Computed values

- Mg2Au9 (C2/m, #12): r²SCAN permittivity at 633 nm (ε1) -16, permittivity at 633 nm (ε2) 7.2
- V5MoRu4 (P4/mmm, #123): r²SCAN permittivity at 633 nm (ε1) 5.5, permittivity at 633 nm (ε2) 36
- HfNi3 (P63/mmc, #194): r²SCAN permittivity at 633 nm (ε1) 3.5, permittivity at 633 nm (ε2) 31
- Sc4PdAg2Ga (R-3m, #166): r²SCAN permittivity at 633 nm (ε1) -0.32, permittivity at 633 nm (ε2) 10
- La2HfRh4As3 (P-4m2, #115): r²SCAN permittivity at 633 nm (ε1) 6.4, permittivity at 633 nm (ε2) 18
- Hf2TaCo (P4/mmm): r²SCAN permittivity at 633 nm (ε1) -6.1, permittivity at 633 nm (ε2) 24
- BaAu6Si (R-3m, #166): r²SCAN permittivity at 633 nm (ε1) 2.4, permittivity at 633 nm (ε2) 24
- PtAg4Au (C2/m, #12): r²SCAN permittivity at 633 nm (ε1) -9.0, permittivity at 633 nm (ε2) 11
- Ba3LaSb2O9 (P-3m1, #164): r²SCAN permittivity at 633 nm (ε1) 4.3, permittivity at 633 nm (ε2) 0.83
- Sc6Ru2Bi (Immm, #71): r²SCAN permittivity at 633 nm (ε1) 2.5, permittivity at 633 nm (ε2) 19
- La4Bi2AsS (Imma, #74): r²SCAN+rVV10 permittivity at 633 nm (ε1) 7.7, permittivity at 633 nm (ε2) 7.3
- Ti2Rh3In2 (R-3m, #166): r²SCAN permittivity at 633 nm (ε1) 10, permittivity at 633 nm (ε2) 18